the (2 1 0) cubic cadmium zinc telluride Cd$_{7}$ZnTe$_{8}$ surface (space group F$\bar{4}$3m, No. 216) (terminated by Te (out of 3 Te) over Te, from the bulk band edges) was studied in HSE06 hybrid DFT, where its ionization energy equals 6.13 eV.
Within r2SCAN meta-GGA, the (100) surface of CuAgGa4 (space group P4/mmm) (ending in CuGa2 over AgGa2) is found to have a WF of 4.52 eV.
Within PBE0, a nearest-neighbor B$_\text{Si}$–B$_\text{Si}$ pair in orthorhombic Si$_{2}$N$_{2}$O (space group Cmc2$_{1}$, No. 36) is found to have an association energy ((B$_\text{Si}$–B$_\text{Si}$)′ from B$_\text{Si}$′ + B$_\text{Si}^{×}$, positive = bound) of 0.58 eV and an association energy ((B$_\text{Si}$–B$_\text{Si}$)′′ from B$_\text{Si}$′ + B$_\text{Si}$′, positive = bound) of -0.87 eV.
Within r²SCAN with HSE06 band edges, Ni$_\text{Sn}$ in tetragonal Zn$_{2}$SnSiAs$_{4}$ (space group I$\bar{4}$, No. 82) (remark: further charges may be stable) is found to have a PL FWHM (300 K, hole capture, initial charge -2) of 0.18 eV.